Calculated properties

Within transition-state theory with Eckart tunneling on r2SCAN-D4//ωB97X-D3(BJ), the gas-phase insertion of Ir(acac) into CH4 to form IrH(acac)(CH3) (acac: acetylacetonate) (remark: the same calculation in ωB97M-V missed its lab check on rates; in ωB97M-V at 300 °C it's limited by collisions, so only an upper bound; overstated, as the saddle lies below the reactants; may be far slower at low pressure) is found to have a log10 of the high-pressure-limit rate constant (cm³ molecule⁻¹ s⁻¹) at 100 °C of -9.2, a log10 of the high-pressure-limit rate constant (cm³ molecule⁻¹ s⁻¹) at 200 °C of -9.2, a log10 of the high-pressure-limit rate constant (cm³ molecule⁻¹ s⁻¹) at 300 °C of -9.2 and a log10 of the high-pressure-limit rate constant (cm³ molecule⁻¹ s⁻¹) at 400 °C of -9.1.
Within transition-state theory with Eckart tunneling on ωB97M-V//ωB97X-D3(BJ), the gas-phase protolysis MoCp2Cl2 + HCl → MoCpCl3 + CpH (remark: this method missed its lab check on rates; part of the path wasn't followed, so the barrier may be higher; needs a change of spin, so may be far slower; another path, which needs no crossing of spins, may set the rate) is found to have a log10 k_HPL (triplet pathway, T = 100 °C, k in cm³/molecule/s) of -31.0, a log10 k_HPL (triplet pathway, T = 200 °C, k in cm³/molecule/s) of -27.2, a log10 k_HPL (triplet pathway, T = 300 °C, k in cm³/molecule/s) of -24.6 and a log10 k_HPL (triplet pathway, T = 400 °C, k in cm³/molecule/s) of -22.8.
Within transition-state theory with Eckart tunneling on PW6B95-D3(BJ)//ωB97X-D3(BJ), the homogeneous gas-phase protolytic reaction between PtF6 and HCl producing PtClF5 and HF (remark: the same calculation in ωB97M-V missed its lab check on rates; overstated, as the saddle lies below the reactants; strong spin-orbit coupling is left out) is found to have a log10 of the high-pressure-limit rate constant (cm³ molecule⁻¹ s⁻¹) at 100 °C of -10.1, a log10 of the high-pressure-limit rate constant (cm³ molecule⁻¹ s⁻¹) at 200 °C of -10.2, a log10 of the high-pressure-limit rate constant (cm³ molecule⁻¹ s⁻¹) at 300 °C of -10.3 and a log10 of the high-pressure-limit rate constant (cm³ molecule⁻¹ s⁻¹) at 400 °C of -10.4.
Within transition-state theory with Eckart tunneling on r2SCAN-D4//ωB97X-D3(BJ), the gas-phase oxidative addition Pt(CH3)2(cod) + CH3CH2I → Pt(C2H5)(CH3)2(cod)I (cod: 1,5-cyclooctadiene) (remark: the same calculation in ωB97M-V missed its lab check on rates; may be far slower at low pressure; backside and radical paths weren't searched) is found to have a log10 of the high-pressure-limit rate constant (cm³ molecule⁻¹ s⁻¹) at 100 °C of -35.8, a log10 of the high-pressure-limit rate constant (cm³ molecule⁻¹ s⁻¹) at 200 °C of -31.4, a log10 of the high-pressure-limit rate constant (cm³ molecule⁻¹ s⁻¹) at 300 °C of -28.6 and a log10 of the high-pressure-limit rate constant (cm³ molecule⁻¹ s⁻¹) at 400 °C of -26.5.
the gas-phase abstraction Ru(cod)(CO)3 + Cl → Ru(cyclo[CH2CH2CHCHCH2CHCHCH])(CO)3 + HCl (cod: 1,5-cyclooctadiene) was studied in transition-state theory with Eckart tunneling on PBE0-D3(BJ)//ωB97X-D3(BJ) (remark: not checked against measurements; in ωB97M-V at 300 °C it's limited by collisions, so only an upper bound; overstated, as the saddle lies below the reactants), where its log10 of the high-pressure-limit rate constant (cm³ molecule⁻¹ s⁻¹) at 100 °C equals -9.4, its log10 of the high-pressure-limit rate constant (cm³ molecule⁻¹ s⁻¹) at 200 °C equals -9.4, its log10 of the high-pressure-limit rate constant (cm³ molecule⁻¹ s⁻¹) at 300 °C equals -9.3 and its log10 of the high-pressure-limit rate constant (cm³ molecule⁻¹ s⁻¹) at 400 °C equals -9.3.
Within transition-state theory with Eckart tunneling on ωB97M-V//ωB97X-D3(BJ), the gas-phase reaction MoOF4 + SiCl(OSiH3)3 → Mo(OSi(OSiH3)3)ClF4 (second reactant: a molecular model of a chloride; surface modeled: silica) (remark: not checked against measurements) is found to have a log10 of the high-pressure-limit rate constant (cm³ molecule⁻¹ s⁻¹) at 100 °C of -33.5, a log10 of the high-pressure-limit rate constant (cm³ molecule⁻¹ s⁻¹) at 200 °C of -29.8, a log10 of the high-pressure-limit rate constant (cm³ molecule⁻¹ s⁻¹) at 300 °C of -27.4 and a log10 of the high-pressure-limit rate constant (cm³ molecule⁻¹ s⁻¹) at 400 °C of -25.7.
MoCl4 + GeH4 → MoHCl3 + GeH3Cl (gas-phase ligand exchange) was studied in transition-state theory with Eckart tunneling on CCSD(T)//ωB97X-D3(BJ) (remark: not checked against measurements; its basis overbinds saddles with such heavy atoms, so the barrier is probably too low), where its log10 of the high-pressure-limit rate constant (cm³ molecule⁻¹ s⁻¹) at 100 °C equals -28.1, its log10 of the high-pressure-limit rate constant (cm³ molecule⁻¹ s⁻¹) at 200 °C equals -24.9, its log10 of the high-pressure-limit rate constant (cm³ molecule⁻¹ s⁻¹) at 300 °C equals -22.7 and its log10 of the high-pressure-limit rate constant (cm³ molecule⁻¹ s⁻¹) at 400 °C equals -21.2.